Calculated properties

Task: estimate the DFT-r2SCAN result for an In atom (bonded to 5 O; 3.88 Å from the defect) at interstitial H (charge -1; as H on metal; nearest metals Zn at 1.8 Å, In at 1.9 Å, In at 2.9 Å, In at 3.3 Å and In at 3.4 Å) in amorphous 10:1:1 indium-gallium-zinc oxide (remark: not checked against measurements; a learned potential made the glass; the structure isn't a minimum in HSE06; usually not the lowest form at this charge; without the cell's charged background, about 0.2 eV higher per unit of positive charge; with the core hole its sign may differ).
Answer: initial-state In 1s core-level shift (CLS) from the mean In binding energy in the defect-free film 0.27 eV and change in the atom's initial-state In 1s binding energy on introducing the defect -0.16 eV

Task: estimate the DFT-r2SCAN result for an In atom (bonded to 4 O; to 5 O without the defect; 3.43 Å from the defect) at interstitial H (charge +1; as a hydroxyl; nearest metals Zn at 2.2 Å, In at 2.5 Å, In at 2.7 Å, Zn at 2.8 Å and Zn at 2.9 Å) in indium zinc oxide (amorphous, 1 In per 2 Zn) (remark: not checked against measurements; a learned potential made the glass; without the cell's charged background, about 0.2 eV higher per unit of positive charge; with the core hole its sign may differ).
Answer: initial-state In 1s core-level shift (CLS) from the mean In binding energy in the defect-free film 0.20 eV and change in the atom's initial-state In 1s binding energy on introducing the defect 0.19 eV

Q: What does DFT-r2SCAN give for an In atom (bonded to 6 O; 3.17 Å from the defect) at interstitial H (charge +1; as a hydroxyl; nearest metals Zn at 2.4 Å, Zn at 2.4 Å, In at 2.7 Å, In at 2.9 Å and Ga at 3.0 Å) in amorphous 3:1:1 indium-gallium-zinc oxide (remark: not checked against measurements; a learned potential made the glass; without the cell's charged background, about 0.2 eV higher per unit of positive charge; with the core hole its sign may differ)?
A: The initial-state In 1s core-level shift (CLS) from the mean In binding energy in the defect-free film is 0.08 eV and the change in the atom's initial-state In 1s binding energy on introducing the defect is 0.08 eV.

Q: What does DFT-r2SCAN give for an In atom (bonded to 5 O; 3.62 Å from the defect) at an O vacancy with one H 4.3 Å away (charge +1; as H on metal; the missing O was bonded to 1 In and 2 Ga; the metals nearest to the vacant site are Ga at 1.9 Å, In at 2.0 Å, Ga at 2.3 Å, In at 2.9 Å and Ga at 3.5 Å) in indium gallium oxide (amorphous, 1 In per 2 Ga) (remark: not checked against measurements; a learned potential made the glass; without the cell's charged background, about 0.2 eV higher per unit of positive charge; with the core hole its sign may differ)?
A: The initial-state In 1s core-level shift (CLS) from the mean In binding energy in the defect-free film is 0.10 eV and the change in the atom's initial-state In 1s binding energy on introducing the defect is -0.03 eV.

Q: What does DFT-r2SCAN give for an In atom (bonded to 6 O; 3.82 Å from the defect) at an O vacancy (charge +2; the missing O was bonded to 3 In and 1 Ga; nearest metals In at 2.3 Å, Ga at 2.4 Å, In at 2.6 Å, In at 2.8 Å and In at 3.8 Å) in indium gallium oxide (amorphous, 1 In per 1 Ga) (remark: not checked against measurements; a learned potential made the glass; without the cell's charged background, about 0.2 eV higher per unit of positive charge; with the core hole its sign may differ)?
A: The initial-state In 1s core-level shift (CLS) from the mean In binding energy in the defect-free film is 0.04 eV and the change in the atom's initial-state In 1s binding energy on introducing the defect is 0.06 eV.

Task: estimate the DFT-r2SCAN result for an In atom (bonded to 6 O; 3.60 Å from the defect) at an O vacancy holding one H (charge +1; as H on metal; the missing O was bonded to 4 Zn; nearest metals Zn at 1.9 Å, Zn at 2.0 Å, Zn at 2.0 Å, Zn at 2.6 Å and In at 3.0 Å) in indium zinc oxide (amorphous, 1 In per 5 Zn) (remark: not checked against measurements; a learned potential made the glass; without the cell's charged background, about 0.2 eV higher per unit of positive charge; with the core hole its sign may differ).
Answer: initial-state In 1s core-level shift (CLS) from the mean In binding energy in the defect-free film -0.23 eV and change in the atom's initial-state In 1s binding energy on introducing the defect 0.04 eV

Q: What does DFT-r2SCAN give for an In atom (bonded to 6 O; 2.74 Å from the defect) at interstitial H (charge +1; as a hydroxyl; nearest metals Ga at 2.2 Å, In at 2.6 Å, In at 2.6 Å, In at 2.7 Å and In at 2.7 Å) in amorphous In-Ga oxide (In:Ga = 3:1) (remark: not checked against measurements; a learned potential made the glass; without the cell's charged background, about 0.2 eV higher per unit of positive charge; with the core hole its sign may differ)?
A: The initial-state In 1s core-level shift (CLS) from the mean In binding energy in the defect-free film is 0.29 eV and the change in the atom's initial-state In 1s binding energy on introducing the defect is 0.21 eV.

Q: What does DFT-r2SCAN give for an In atom (bonded to 6 O; 3.92 Å from the defect) at an O vacancy holding one H (charge +1; as H on metal; the missing O was bonded to 4 Zn; nearest metals Zn at 1.9 Å, Zn at 1.9 Å, Zn at 1.9 Å, Zn at 2.2 Å and Ga at 3.4 Å) in amorphous 5:1:6 indium-gallium-zinc oxide (remark: not checked against measurements; a learned potential made the glass; without the cell's charged background, about 0.2 eV higher per unit of positive charge; with the core hole its sign may differ)?
A: The initial-state In 1s core-level shift (CLS) from the mean In binding energy in the defect-free film is 0.23 eV and the change in the atom's initial-state In 1s binding energy on introducing the defect is -0.21 eV.

Q: What does DFT-r2SCAN give for an In atom (bonded to 5 O; 3.45 Å from the defect) at an O vacancy (charge +2; the missing O was bonded to 1 In and 2 Ga; nearest metals In at 2.3 Å, Ga at 2.3 Å, Ga at 2.4 Å, In at 2.9 Å and In at 3.4 Å) in amorphous 3:2:1 indium-gallium-zinc oxide (remark: not checked against measurements; a learned potential made the glass; includes a lasting rearrangement of the glass; without the cell's charged background, about 0.2 eV higher per unit of positive charge; with the core hole its sign may differ)?
A: The initial-state In 1s core-level shift (CLS) from the mean In binding energy in the defect-free film is 0.00 eV and the change in the atom's initial-state In 1s binding energy on introducing the defect is 0.14 eV.

Task: estimate the DFT-r2SCAN result for an In atom (neighbours O at 2.12, 2.15, 2.19, 2.21, 2.32 and 2.37 Å; nearest metal Zn at 2.99 Å) in indium zinc oxide (amorphous, 5 In per 1 Zn) (non-defective cell, melt-quench realization 4) (remark: not checked against measurements; a learned potential made the glass).
Answer: initial-state In 1s core-level shift (CLS) from the mean In binding energy in the defect-free film 0.16 eV

Task: estimate the DFT-r2SCAN result for an In atom (bonded to 6 O; 2.83 Å from the defect) at interstitial H (charge -1; as a hydroxyl; nearest metals Zn at 2.4 Å, In at 2.5 Å, Zn at 2.7 Å, In at 2.8 Å and In at 3.0 Å) in amorphous In-Ga-Zn oxide (In:Ga:Zn = 4:1:1) (remark: not checked against measurements; a learned potential made the glass; it may ionize in a larger cell; metals trap two of the electrons, and in HSE06 such forms are almost never as stable as charge +1; without the cell's charged background, about 0.2 eV higher per unit of positive charge; with the core hole its sign may differ).
Answer: initial-state In 1s core-level shift (CLS) from the mean In binding energy in the defect-free film 0.16 eV and change in the atom's initial-state In 1s binding energy on introducing the defect 0.21 eV

Q: What does DFT-r2SCAN give for an In atom (bonded to 5 O; to 4 O without the defect; 3.03 Å from the defect) at an O vacancy (charge +2; the missing O was bonded to 2 In and 2 Zn; nearest metals Zn at 2.1 Å, In at 2.3 Å, Zn at 2.5 Å, In at 3.0 Å and In at 3.6 Å) in indium zinc oxide (amorphous, 1 In per 1 Zn) (remark: not checked against measurements; a learned potential made the glass; includes a lasting rearrangement of the glass; without the cell's charged background, about 0.2 eV higher per unit of positive charge; with the core hole its sign may differ)?
A: The initial-state In 1s core-level shift (CLS) from the mean In binding energy in the defect-free film is 0.53 eV and the change in the atom's initial-state In 1s binding energy on introducing the defect is 0.13 eV.